DFT results

2H-NaTaS₂ by r²SCAN -> shear modulus 57.2 GPa, Young's modulus 141 GPa
MoP₂O₇ [No. 5], double counting: following, kelvin: 600 by PBEsol+DMFT at 600 K -> magnetic ions' share of the states at the poorer edge of the gap by DMFT, taken as 0 if there is no gap or a wide band sets it 78 %
CaMg₉O₁₀ [No. 47] by PBEsol, fully quasi-harmonic -> mean linear thermal expansion at 300 K in the full quasi-harmonic approximation by PBEsol 12.9 10⁻⁶/K
Na₃Mo₂Cl₉ [No. 155] by PBE -> volume 27 Å³/atom
AgCuCl₄ [No. 2] by r²SCAN+rVV10 -> energy of formation -0.7 eV/atom
Mg2BN2Cl [C2/m] by HSE06 -> calculated band gap 3.7 eV
Ag2BiTeI3 [Pm] by r²SCAN with spin-orbit coupling -> spin splitting at the valence edge in r2SCAN 10 meV, Rashba coefficient of the valence edge in r2SCAN 0.34 eV Å, share of the valence edge's spins on one axis in r2SCAN 78 %, overall share of the valence edge's spins on one axis in r2SCAN 66 %, spin splitting at the conduction edge in r2SCAN 125 meV
HgTl [No. 221] by r²SCAN -> density 11.94 g/cm³, energy above competing phases 8 meV/atom, cohesive energy 1.29 eV/atom, states at Fermi level 0.53 per eV per atom